First-principles data

## La5Ag4 in C2/m
PET-OMat-S (machine-learned potential) results
incompressibility: 40 GPa